Calculated properties

Compound  System  Functional  Remark  Result
m-ZrO2 (100) slab in vacuum (P21/c, 6 cation layers)  2 F in place of one O, substitution density 2 per 28 Å² on each surface  one-shot HSE06 on r2SCAN+rVV10 orbitals and geometries  not checked against measurements; the k-mesh can miss a band edge  ionisation energy (mean of both faces) 8.21 eV; electron affinity (mean of both faces) 2.92 eV; computed band gap (counting any surface states) 5.3 eV
m-Hf0.5Zr0.5O2 (011) slab in vacuum (P21/c, 6 cation layers)  Hf planes alternating with Zr planes, no capping or adsorbates  HSE06 on r2SCAN+rVV10 geometries  this method missed its lab check; the k-mesh can miss a band edge  ionisation energy (from the bulk band edge, mean of both faces) 6.96 eV
Pca2_1 HfO2 (111) slab in vacuum (2 cation layers)  polarized along c, with F⁻ adsorbates on the positive surface and fluorine substituted for oxygen on the negative, each at a coverage of 1 per 45 Å²  one-shot HSE06 on r2SCAN+rVV10 orbitals and geometries  not checked against measurements; the k-mesh can miss a band edge  ionisation energy (polarization's positive face) 8.41 eV; ionisation energy (polarization's negative face) 7.78 eV; electron affinity (polarization's positive face) 2.60 eV; electron affinity (polarization's negative face) 1.97 eV; computed band gap (counting any surface states) 5.8 eV